First-principles data

Ca₂P₃Pt₇Sc in I4̄m2, neutral vacant Pt site (site 2 of 4), 26 atoms per supercell, pure elements as reference by HSE06 (remark: doubtful: it includes the strain energy of another functional's geometry) → E_f 2.0 eV
Ge₂N₄Sn in Fd3̄m, neutral vacant Sn site, 28 atoms per supercell, pure elements as reference by HSE06 (remark: doubtful: it includes the strain energy of another functional's geometry) → E_f 7.7 eV